First-principles data

Compound; Symmetry; System; Theory; Result
Cu₃Al₅; #6; -; revPBE+D3(BJ); density of states within about 0.2 eV of the Fermi energy 0.300 states/eV per atom
CoCu₃; #65; -; MS2; "density of states within about 0.2 eV of the Fermi energy 0.398 states/eV per atom; avg. Fermi velocity vF 5.321 10⁵ m/s; spin polarisation in the vicinity of the Fermi level -26.22 %; maximum local spin moment 1.808 μ_B"
Rh2Bi; Fm-3m; -; DFT-LDA; "density of states within about 0.2 eV of the Fermi energy 0.457 states/eV per atom; avg. Fermi velocity vF 6.400 10⁵ m/s"
Ag₃Cu₃In₂; #25; -; GGA-PBEsol; density of states within about 0.2 eV of the Fermi energy 0.338 states/eV per atom
Na₆CO; #187; -; GGA-PBEsol; density of states within about 0.2 eV of the Fermi energy 0.328 states/eV per atom
Ti₂SeS; #187; -; GGA-PBEsol; "density of states within about 0.2 eV of the Fermi energy 0.535 states/eV per atom; avg. Fermi velocity vF 2.527 10⁵ m/s"
BiNbSe₂Te₂; #187; -; GGA-PBEsol; density of states within about 0.2 eV of the Fermi energy 0.648 states/eV per atom
NbWSSe₃; #156; -; DFT-LDA; density of states within about 0.2 eV of the Fermi energy 0.463 states/eV per atom
PbP; #123; -; r²SCAN; density of states within about 0.2 eV of the Fermi energy 0.513 states/eV per atom
L12 NbCo3; Pm-3m; -; GGA-PBE; "density of states within about 0.2 eV of the Fermi energy 1.031 states/eV per atom; avg. Fermi velocity vF 2.513 10⁵ m/s"
TaNbCN; Pmm2; -; r²SCAN; "density of states within about 0.2 eV of the Fermi energy 0.524 states/eV per atom; avg. Fermi velocity vF 3.760 10⁵ m/s"
ZrMoN₂; #166; on the lattice of TiMoN2; GGA-PBE; "density of states within about 0.2 eV of the Fermi energy 0.429 states/eV per atom; avg. Fermi velocity vF 6.197 10⁵ m/s"